Relaxed structures from a DFT study of these cases:
- interstitial F in ZrB2 (P6/mmm)
- a neutral B vacancy in ZrB2 (P6/mmm)
- F trapped at a vacancy of B in ZrB2 (P6/mmm)
- a neutral Zr vacancy in ZrB2 (P6/mmm)
- F trapped at a vacancy of Zr in ZrB2 (P6/mmm)
- F migration by the interstitial mechanism in ZrB2 (P6/mmm)

They can include metastable forms, forms that only their symmetry keeps from distorting, and reference structures, such as a clean host or a free molecule. Many lattices were held, and may come from another functional. Learned potentials proposed many of the starting structures, and made any amorphous part.

A supercell (128 B, 1 F and 63 Zr atoms), relaxed in r2SCAN:
192
Lattice="6.3352 -10.9729 0 -12.6704 0 0 0 0 -14.2039" pbc="T T T"
F -0.953 -0.549 -14.2
B -4.784 -10.076 -12.427
B -1.597 -10.062 -12.432
B 1.597 -10.06 -12.433
B -6.349 -9.173 -12.423
B -3.188 -9.156 -12.422
B -0.001 -9.145 -12.432
B 3.181 -9.14 -12.406
B -6.338 -7.328 -12.418
B -3.178 -7.323 -12.431
B -0.001 -7.315 -12.433
B 3.173 -7.317 -12.424
B -7.915 -6.407 -12.427
B -4.753 -6.411 -12.431
B -1.585 -6.402 -12.43
B 1.585 -6.4 -12.429
B -7.916 -4.57 -12.43
B -4.745 -4.568 -12.431
B -1.579 -4.559 -12.433
B 1.584 -4.566 -12.425
B -9.506 -3.652 -12.426
B -6.329 -3.655 -12.434
B -3.15 -3.649 -12.428
B 0.01 -3.649 -12.404
B -9.516 -1.824 -12.418
B -6.329 -1.825 -12.432
B -3.139 -1.812 -12.406
B -11.118 -0.912 -12.422
B -7.929 -0.912 -12.432
B -4.734 -0.904 -12.429
B 4.746 -10.029 -12.32
B 0.022 -1.847 -12.32
B -1.587 -0.917 -12.217
Zr -0.005 -10.971 -10.659
Zr -4.752 -8.23 -10.652
Zr -1.585 -8.231 -10.652
Zr -9.5 -5.485 -10.654
Zr -6.332 -5.481 -10.651
Zr -3.168 -5.491 -10.658
Zr -7.913 -2.743 -10.652
Zr -4.75 -2.743 -10.65
Zr -9.505 -0.001 -10.652
Zr 3.156 -10.966 -10.621
Zr -7.921 -8.221 -10.633
Zr 1.578 -8.224 -10.649
Zr 0.003 -5.494 -10.647
Zr -1.584 -2.758 -10.621
Zr -11.079 -2.748 -10.633
Zr -0.001 -0.001 -10.62
B -4.749 -10.056 -8.87
B -1.585 -10.057 -8.878
B 1.578 -10.056 -8.871
B 4.749 -10.056 -8.865
B -6.334 -9.14 -8.871
B -3.167 -9.144 -8.877
B -0.002 -9.145 -8.876
B 3.165 -9.139 -8.871
B -6.333 -7.31 -8.873
B -3.168 -7.316 -8.878
B -0.002 -7.316 -8.878
B 3.164 -7.31 -8.871
B -7.917 -6.395 -8.873
B -4.751 -6.4 -8.877
B -1.585 -6.403 -8.876
B 1.586 -6.401 -8.873
B -7.918 -4.571 -8.874
B -4.751 -4.574 -8.875
B -1.585 -4.578 -8.872
B 1.587 -4.576 -8.872
B -9.496 -3.66 -8.872
B -6.334 -3.658 -8.879
B -3.171 -3.664 -8.872
B 0.004 -3.664 -8.87
B -9.498 -1.829 -8.874
B -6.336 -1.827 -8.876
B -3.171 -1.83 -8.872
B 0.001 -1.831 -8.865
B -11.082 -0.916 -8.871
B -7.918 -0.915 -8.876
B -4.758 -0.915 -8.871
B -1.585 -0.916 -8.858
Zr -6.333 -10.972 -7.101
Zr 3.16 -10.972 -7.101
Zr -7.92 -8.226 -7.101
Zr -4.75 -8.228 -7.101
Zr -1.585 -8.229 -7.101
Zr 1.581 -8.227 -7.101
Zr -9.501 -5.485 -7.101
Zr -6.332 -5.483 -7.101
Zr -3.168 -5.49 -7.101
Zr 0.001 -5.493 -7.101
Zr -11.084 -2.746 -7.101
Zr -7.915 -2.741 -7.101
Zr -4.753 -2.745 -7.101
Zr -1.586 -2.748 -7.101
Zr -9.499 0 -7.101
Zr -6.338 0.001 -7.101
B -4.749 -10.056 -5.332
B -1.585 -10.057 -5.325
B 1.578 -10.056 -5.332
B 4.749 -10.056 -5.337
B -6.334 -9.14 -5.331
B -3.167 -9.144 -5.326
B -0.002 -9.145 -5.327
B 3.165 -9.139 -5.332
B -6.333 -7.31 -5.33
B -3.168 -7.316 -5.325
B -0.002 -7.316 -5.325
B 3.164 -7.31 -5.332
B -7.917 -6.395 -5.33
B -4.751 -6.401 -5.325
B -1.585 -6.403 -5.327
B 1.586 -6.401 -5.329
B -7.918 -4.571 -5.328
B -4.751 -4.574 -5.327
B -1.585 -4.578 -5.331
B 1.587 -4.576 -5.331
B -9.496 -3.66 -5.331
B -6.334 -3.658 -5.324
B -3.171 -3.664 -5.331
B 0.004 -3.664 -5.332
B -9.498 -1.829 -5.329
B -6.336 -1.827 -5.327
B -3.171 -1.831 -5.331
B 0.001 -1.831 -5.337
B -11.082 -0.916 -5.331
B -7.918 -0.915 -5.327
B -4.758 -0.915 -5.331
B -1.585 -0.916 -5.344
Zr 3.156 -10.966 -3.581
Zr -7.921 -8.221 -3.57
Zr -4.752 -8.23 -3.551
Zr -1.585 -8.231 -3.551
Zr 1.578 -8.224 -3.554
Zr -6.332 -5.481 -3.552
Zr 0.003 -5.494 -3.555
Zr -1.584 -2.758 -3.582
Zr -11.079 -2.748 -3.569
Zr -7.913 -2.743 -3.551
Zr -4.75 -2.743 -3.553
Zr -9.505 -0.001 -3.551
Zr -0.001 -0.001 -3.583
Zr -0.005 -10.971 -3.543
Zr -9.5 -5.485 -3.549
Zr -3.168 -5.491 -3.545
B -1.588 -0.918 -1.986
B 4.746 -10.03 -1.881
B 0.021 -1.847 -1.882
B -4.784 -10.076 -1.776
B -1.597 -10.062 -1.77
B 1.597 -10.06 -1.77
B -6.349 -9.174 -1.779
B -3.188 -9.156 -1.781
B -0.001 -9.145 -1.771
B 3.181 -9.14 -1.797
B -6.338 -7.328 -1.784
B -3.178 -7.323 -1.771
B -0.001 -7.315 -1.77
B 3.173 -7.317 -1.778
B -7.915 -6.407 -1.776
B -4.754 -6.411 -1.771
B -1.585 -6.402 -1.772
B 1.585 -6.4 -1.774
B -7.916 -4.57 -1.773
B -4.745 -4.568 -1.771
B -1.579 -4.559 -1.77
B 1.584 -4.566 -1.778
B -9.506 -3.652 -1.777
B -6.329 -3.655 -1.769
B -3.15 -3.649 -1.775
B 0.01 -3.649 -1.798
B -9.516 -1.824 -1.784
B -6.329 -1.825 -1.77
B -3.139 -1.812 -1.796
B -11.118 -0.912 -1.781
B -7.929 -0.912 -1.771
B -4.734 -0.905 -1.774
Zr 3.246 -10.961 0.001
Zr -7.903 -8.253 0.001
Zr -4.784 -8.272 0.001
Zr -1.593 -8.235 0.001
Zr 1.594 -8.233 0.001
Zr -9.501 -5.485 0
Zr -6.334 -5.495 0.001
Zr -3.168 -5.489 0
Zr 0.001 -5.475 0.001
Zr -11.1 -2.717 0.001
Zr -7.926 -2.738 0.001
Zr -4.73 -2.731 0.001
Zr -1.533 -2.682 0
Zr -9.558 -0.006 0.001
Zr -6.337 0.001 0.001
